An O atom (bonded to 3 In at 2.05 to 2.21 Å) in amorphous InZnO_x (In/Zn = 5/1) (pristine structure from quench run 7) was studied in r2SCAN meta-GGA (remark: such values missed their lab check; a learned potential made the glass), where its C_Q(¹⁷O) equals 3.31 MHz and its quadrupole asymmetry parameter η equals 0.69.
Within HSE06 on r2SCAN geometries, an O atom (bonded to 2 In and 1 Ga; 2.56 Å from the defect) at an O vacancy (charge 0; the missing O was bonded to 1 In and 2 Ga; nearest metals Ga at 1.5 Å, Ga at 1.6 Å, In at 2.3 Å, Zn at 2.9 Å and Zn at 2.9 Å) in amorphous multicomponent oxide with In, Ga and Zn cations in a mole ratio of 1:2:1 (remark: such values missed their lab check; a learned potential made the glass) is found to have a C_Q(¹⁷O) of 6.93 MHz.